First-principles data

Within DFT (r2SCAN), the (101̄) Al₂Fe₃Si₃ surface in P1̄, no. 2 (top layer FeAl, then Si, from the bulk band edges) is found to have an E_vac − E_VBM of 4.27 eV.

the (0001) VTiO₃ surface in R3̄, no. 148 (top layer V, then 3 O, from the bulk band edges) was studied in hybrid DFT (HSE06), where its E_vac − E_VBM equals 3.61 eV.

the (001) GaRh₂Nb₂Sb surface in I4̄2d, no. 122 (top layer Nb₂GaSb, then 2 Rh, from the bulk band edges) was studied in hybrid DFT (HSE06), where its E_vac − E_VBM equals 4.72 eV.

Within hybrid DFT (HSE06), the (01-12) surface of Rb5InPb8 in R-3m (ending in Rb (out of RbPb) over Pb (out of RbPb) and Rb, from the bulk band edges) is found to have an E_vac − E_VBM of 2.28 eV.

the (101̄) beta-calcium orthosilicate surface (top layer 2 O, then O, from the bulk band edges) was studied in hybrid DFT (HSE06), where its E_vac − E_VBM equals 6.92 eV.

Within DFT (r2SCAN), the (100) ZrBa₆O₈ surface in Fm3̄m, no. 225 (top layer O, then Ba₄O₂, from the bulk band edges) is found to have an E_vac − E_VBM of 3.42 eV.

Within DFT (r2SCAN), the (100) surface of FeGa3 in P42/mnm (ending in FeGa2 over FeGa2, from the bulk band edges) is found to have an E_vac − E_VBM of 4.77 eV.

Within hybrid DFT (HSE06), the (10-12) surface of ZnSbAsO6 in P-31c (ending in 2 O over O, from the bulk band edges) is found to have an E_vac − E_VBM of 9.35 eV.

the (103) NiGd₂O₄ surface in I4/mmm, no. 139 (top layer half a layer of O, then O and Gd, from the bulk band edges) was studied in hybrid DFT (HSE06), where its E_vac − E_VBM equals 5.07 eV.

Within hybrid DFT (HSE06), the (001) HfPtSr₂O₆ surface in P2₁/c, no. 14 (top layer Sr₂O₂, then 2 O, from the bulk band edges) is found to have an E_vac − E_VBM of 4.13 eV.

the (010) InCd₂AgS₄ surface in Cm, no. 8 (top layer InCd2AgS4, then InCd2AgS4, from the bulk band edges) was studied in hybrid DFT (HSE06), where its E_vac − E_VBM equals 5.99 eV.

Within hybrid DFT (HSE06), the (110) surface of SrO2 in I4/mmm (ending in SrO2 over SrO2, from the bulk band edges) is found to have an E_vac − E_VBM of 4.49 eV.

Within hybrid DFT (HSE06), the (100) surface of KMnO₄ (permanganate of potash) in Pnma, no. 62 (top layer KO, then O, from the bulk band edges) is found to have an E_vac − E_VBM of 7.83 eV.

the (011̄2) Ag₆BaF₁₂ surface in R3̄m, no. 166 (top layer 2 F (out of AgF₂), then Ag (out of AgF₂) and 2 F, from the bulk band edges) was studied in DFT (r2SCAN), where its E_vac − E_VBM equals 6.61 eV.

The (130) surface of SrSc₂O₄ (strontium scandate) in Cmcm, no. 63 (top layer SrO, then 2 O, from the bulk band edges) was studied in DFT (r2SCAN), where its E_vac − E_VBM equals 4.79 eV.

The (010) surface of GaAl3N4 in Pmn21 (ending in GaAlN2 over Al2N2, from the bulk band edges) was studied in hybrid DFT (HSE06), where its E_vac − E_VBM equals 6.69 eV.